Computed values

Crystal, Space group, System, Method, Remark, Result
AlHf₂Ge₄, P4̄m2, "Zn incorporated on the Al sublattice, 25% Zn-doped", r2SCAN meta-GGA, -, density of states within about 0.4 eV of the Fermi level 0.284 states/eV per atom
SrAgAl5Ga, P4mm, -, r2SCAN meta-GGA, -, density of states within about 0.4 eV of the Fermi level 0.243 states/eV per atom; energy of mixing from SrAgAl6 and SrAgGa6 in the P4/mmm structure -44.99 meV/atom
NiPt₄RuGe₄, Amm2, "neutral missing Ge atom (next to 1 Ni and 6 Pt), periodic cell with 30 atoms", HSE06 hybrid DFT, -, density of states within about 0.4 eV of the Fermi level 0.281 states/eV per atom
Pt₃TaSe₈, P3̄m1, "Cl incorporated on the Se sublattice (site 2 of 4), 1 out of 24", optB88-vdW, -, density of states within about 0.4 eV of the Fermi level 0.358 states/eV per atom
Nb₃Te₄, P6₃/m, "Sc incorporated on the Nb sublattice, 5.56% Sc-doped", r2SCAN meta-GGA, -, density of states within about 0.4 eV of the Fermi level 0.393 states/eV per atom
Zr₂Hf₆CN₇, Pmmm, -, TM, -, density of states within about 0.4 eV of the Fermi level 0.278 states/eV per atom
Ta4AuC2P, P-6m2, -, GGA-PBEsol, -, density of states within about 0.4 eV of the Fermi level 0.366 states/eV per atom
ZnSnBaSb₂, Cc, "neutral missing Ba atom, periodic cell with 30 atoms", HSE06 hybrid DFT, doubtful, density of states within about 0.4 eV of the Fermi level 0.166 states/eV per atom
Al₂Au₄ScCa, R3̄m, -, r2SCAN+SOC, -, density of states within about 0.4 eV of the Fermi level 0.376 states/eV per atom
Al₃Ga₂Ba₃, P6₃/mmc, "Cu incorporated on the Ga sublattice, 1 out of 8", GGA-PBEsol, -, density of states within about 0.4 eV of the Fermi level 0.484 states/eV per atom
Cu3Zn, P63/mmc, "Ni substituting for Zn, 1 in 6", GGA-PBEsol, doubtful, density of states within about 0.4 eV of the Fermi level 0.323 states/eV per atom
Al₂HfSc₉, P4/mmm, "neutral native Al interstitial, periodic cell with 24 atoms", MVS, -, density of states within about 0.4 eV of the Fermi level 1.084 states/eV per atom
Si7C3Ge4, P1, -, HSE06 hybrid DFT, -, density of states within about 0.4 eV of the Fermi level 0.047 states/eV per atom
PtCo₂Fe₉, P4/mmm, "neutral missing Fe atom (next to 4 Co and 10 Fe), periodic cell with 24 atoms", PBEsol+SOC, -, "density of states within about 0.4 eV of the Fermi level 0.827 states/eV per atom; net spin moment of the cell 52.73 μB; largest spin moment on one atom 2.717 μB; largest orbital moment on one atom, in size 0.098 μB"
Chevrel-phase Mo₆SrS₈, -, -, HSE06 hybrid DFT, -, density of states within about 0.4 eV of the Fermi level 0.372 states/eV per atom
ordered Si₀.₅Ge₀.₂₅Sn₀.₂₅, Pmm2, "Bi incorporated on the Sn sublattice (next to 2 Ge and 2 Sn), 1 out of 8", optPBE-vdW, -, density of states within about 0.4 eV of the Fermi level 0.193 states/eV per atom
WPt6Cu, P4/mmm, "Ni substituting for Cu, 1 in 4", HSEsol, -, density of states within about 0.4 eV of the Fermi level 0.465 states/eV per atom; spin polarisation near the Fermi level -4.88 %; net spin moment of the cell 1.224 μB; largest spin moment on one atom 0.998 μB
Pt2PdF9, P321, "neutral Pt vacancy, 36-atom cell", optB88-vdW, "doubtful: a missing or small moment may come from starting with too little spin, or none", density of states within about 0.4 eV of the Fermi level 0.440 states/eV per atom
Cr23C6, Fm-3m, "B substituting for C, 1 in 6", GGA-PBEsol, -, density of states within about 0.4 eV of the Fermi level 0.838 states/eV per atom
PtNi₁₁Co₄Fe₁₆, Fmmm, -, r2SCAN meta-GGA, -, density of states within about 0.4 eV of the Fermi level 0.742 states/eV per atom; spin polarisation near the Fermi level -63.58 %; largest spin moment on one atom 3.041 μB
NiCoHf₂Si₂, R3m, "Sb incorporated on the Si sublattice (next to 3 Co and 1 Ni), 1 out of 8", r2SCAN meta-GGA, -, density of states within about 0.4 eV of the Fermi level 0.688 states/eV per atom; spin polarisation near the Fermi level -31.59 %; net spin moment of the cell 2.663 μB; largest spin moment on one atom 0.682 μB
Ir₄LaB₄, P4₂/n, -, HSE06 hybrid DFT, -, density of states within about 0.4 eV of the Fermi level 0.217 states/eV per atom
Mo₂C, P3̄1m, -, r2SCAN meta-GGA, -, density of states within about 0.4 eV of the Fermi level 0.609 states/eV per atom
PtSeTe, P3m1, "neutral missing Pt atom (site 3 of 5), periodic cell with 45 atoms", rVV10, -, density of states within about 0.4 eV of the Fermi level 0.423 states/eV per atom
TiMoNi2Al4, Pmm2, "neutral Al vacancy (next to 6 Al, 2 Mo, 2 Ni and 2 Ti), 32-atom cell", HSE06 hybrid DFT, -, density of states within about 0.4 eV of the Fermi level 0.450 states/eV per atom
TaZrHfS₆, P312, "neutral native Ta interstitial, periodic cell with 27 atoms", rVV10, -, density of states within about 0.4 eV of the Fermi level 0.372 states/eV per atom
PdPtRhCr, P4mm, "vanadium incorporated on the Cr sublattice, 1 out of 8", HSEsol, -, density of states within about 0.4 eV of the Fermi level 0.508 states/eV per atom; spin polarisation near the Fermi level 0.74 %; net spin moment of the cell 1.264 μB; largest spin moment on one atom 2.976 μB
PtHf₃S₄Te₄, P2/m, -, HSE06+D3(BJ), -, density of states within about 0.4 eV of the Fermi level 0.196 states/eV per atom
Ti5Ru6Al, Immm, "neutral H interstitial, 24-atom cell", r2SCAN meta-GGA, -, density of states within about 0.4 eV of the Fermi level 0.228 states/eV per atom
Zr2VSe6, R-3, -, DFT-LDA, -, density of states within about 0.4 eV of the Fermi level 0.503 states/eV per atom; spin polarisation near the Fermi level 58.03 %; largest spin moment on one atom 1.052 μB
Mo₂Sb₃, C2/m, "Sn incorporated on the Sb sublattice (site 3 of 3), 1 out of 18", HSEsol, "doubtful: the average over energy may be far from the value at the Fermi level itself, and can even change the other way", density of states within about 0.4 eV of the Fermi level 0.323 states/eV per atom
AlNb₂C MAX phase, P6₃/mmc, "Au incorporated on the Al sublattice, 1 out of 8", r2SCAN+rVV10, -, density of states within about 0.4 eV of the Fermi level 0.391 states/eV per atom